individual Hf atom on the (211) surface of Mo; transition-state theory on RPBE with r²SCAN+rVV10's prefactor (remark: the same calculation in r2SCAN+rVV10 missed its lab check on barriers; the prefactor is assumed, and may be tenfold off); rate per path of exchange with a surface atom (25 °C): 2.8e-12 s⁻¹; rate per path of exchange with a surface atom (100 °C): 1.7e-07 s⁻¹; rate per path of exchange with a surface atom (250 °C): 0.049 s⁻¹; rate per path of exchange with a surface atom (400 °C): 51 s⁻¹
SiO2(101) surface (α-cristobalite) bearing 4.9 OH/nm² as single silanols, reaction O-Ni(iPr-amd)* + H2 → O-NiH* + HiPr-amd (co-reactant's ligand exchange; following O-H* + Ni(iPr-amd)2 → O-Ni(iPr-amd)* + HiPr-amd; the grafted Ni is bonded to one O and one OH of the surface; iPr-amd = N,N'-diisopropylacetamidinato), 1.63 nm² cell; r²SCAN+rVV10 (remark: the reference surface isn't in its lowest form; the reference surface relaxed to a lower form; the saddle may be that of another motion); Bader charge of the reacting Ni atom at the transition state: 1.08 e
reaction Ru(Me-amd)2(CO)2* → Ru(CH3NC(CH3)NCH2)(Me-amd)(CO)2* + H* on Al-terminated RuAl(100) precovered with 1.9 CH3CH(CH2)CH3 per nm², 1.61 nm² cell, Me-amd: N,N'-dimethylacetamidinate; optB88-vdW//rev-vdW-DF2 (remark: the same calculation in rev-vdW-DF2 missed its lab check on clean surfaces' barriers); activation barrier from the adsorbed reactant: 1.25 eV
amorphous Ga-Zn-O with Ga:Zn = 2:1, O atom (bonded to 3 Ga; to 3 Ga and 1 Zn without the defect; 3.49 Å from the defect) at an O vacancy (charge 0; the missing O was bonded to 3 Ga; nearest metals Ga at 1.6 Å, Ga at 1.7 Å, Zn at 3.4 Å, Zn at 3.4 Å and Ga at 3.5 Å); HSE06 on r²SCAN geometries (remark: such values missed their lab check; a learned potential made the glass; includes a lasting rearrangement of the glass); quadrupole coupling C_Q of ¹⁷O: 4.92 MHz
AlSb (F-43m) with Cd on 6.25% of the Al sites (1.1×10²¹ cm⁻³), periodic array of neutral dopants, at the undoped r2SCAN+rVV10 lattice, no spin-orbit coupling; r²SCAN (remark: not checked against measurements); shift on doping of the lowest level into which the valence band edge splits: -0.663 eV; spectral weight of the lowest level into which the valence band edge splits: 8 %; shift on doping of the second-lowest level into which the valence band edge splits: 0.164 eV; spectral weight of the second-lowest level into which the valence band edge splits: 90 %
SnF4(001), ligand transfer F* + Hacac → acac* + HF, which hands acac to a top Sn atom (originally bonded to 6 F), 1.65 nm² cell; HSE06-D3(BJ)//r²SCAN+rVV10 (remark: not checked against measurements); adsorption energy before reaction (negative if bound): -1.26 eV; reaction energy (from the separated reactants to the separated products): -0.53 eV
gaseous Sn(allyl)2, name: bis(allyl)tin; binary-encounter-Bethe (BEB) theory on G0W0 levels//ωB97X-D3(BJ) (remark: not checked against measurements); electron energy at the peak of the ionization cross section: 64 eV
hafnium disilicide in Cmcm, #63, C49 structure, axes c < a < b, in tension along [010], other stresses relaxed; r²SCAN; shortest Hf-Si distance (among the unstrained crystal's neighbours, at the highest stress): 2.79 Å; longest Hf-Si distance (among the unstrained crystal's neighbours, at the highest stress): 3.41 Å; shortest Si-Si distance (among the unstrained crystal's neighbours, at the highest stress): 2.4 Å; longest Si-Si distance (among the unstrained crystal's neighbours, at the highest stress): 2.48 Å
hydroxylated α-Al2O3(0001), with 15.3 bridging OH per nm², band of the bend of OH bonded to two Al and Zn (the 2nd highest in wavenumber of 3 such; one mode per cell) at the reacting site after the step O-SiMe3* + ZnEt2 → O-ZnEt* + SiMe3Et (earlier: SiMe3(NMe2) binds at O-H and loses NMe2 as HNMe2), 1.4 nm² cell; GGA-PBEsol (remark: not checked against measurements; another conformer than in r2SCAN+rVV10; the product may have lower forms); infrared intensity (per cell, field normal to the surface): 35 km/mol
C in Fd-3m, Al on C's site next to Mg on C's site, charge 0, spin 1/2, about Cs symmetry, nucleus: C with 4 C at 1.51 to 1.55 Å, 1.51 Å from the atom with the most spin, mean of 2 alike; HSE; principal ¹³C hyperfine value (smallest in size): -6.79 MHz; principal ¹³C hyperfine value (middle in size): -9.41 MHz; principal ¹³C hyperfine value (largest in size): -10.2 MHz; core-polarization part of the isotropic ¹³C hyperfine coupling: 0.27 MHz
amorphous InGaZnO4, reaction Zn-O + NH3 → Zn-NH2 + H-O of one molecule with one Zn-O bond, at one 1.95 Å bond picked for a low transition state and for a low product, with the attacked Zn bonded to 4 O, and the leaving O to 2 Zn, 1 Ga and 1 In at angles of 90°, 104° and 157° to the bond; r²SCAN+rVV10 (remark: this method missed its lab check on reaction energies; a learned potential made the glass; other bonds change too; the search is unsure in glasses with a metal; the attacked bond doesn't fully break); free energy of reaction (each gas at 1 bar, 25 °C): 0.13 eV; free energy of reaction (each gas at 1 bar, 400 °C): 0.78 eV; free energy of reaction (each gas at 1 bar, 900 °C): 1.60 eV
transition state of the gas-phase ligand metathesis of NiCl2 with SiH2I2 yielding NiClI and SiH2ClI, triplet path; ωB97X-D3(BJ); magnitude of the imaginary frequency: 183 cm-1; Ni-I distance (additional bond between the two reactants): 2.69 Å; Ni-I Mayer bond order (additional bond between the two reactants): 0.49; total Hirshfeld charge on the first reactant's atoms: -0.16 e; net spin population on the first reactant's atoms: 1.82